Simulation summary

Q: What does r2SCAN+rVV10 give for the reaction [CHO2]* + Ru(tmm)(CO)3 → [CHO2]Ru(tmm)(CO)2* + CO (Ru(tmm)(CO)3 = tricarbonyl(trimethylenemethane)ruthenium) at a full inhibitor layer of HCOOH (bound by HCOOH + OH* → CHO2* + H2O; 4.1 per nm²) on amorphous SiO2 with 4.1 OH per nm² (1.45 nm² cell) (remark: an unconfirmed saddle; one patch of a glass that a learned potential made; the slab has a lower form)?
A: The Bader partial charge on the reacting O atom in the transition-state structure is -1.21 e, the Bader partial charge on the reacting Ru atom in the transition-state structure is 0.88 e and the Bader partial charge on the reacting C atom in the transition-state structure is 1.13 e.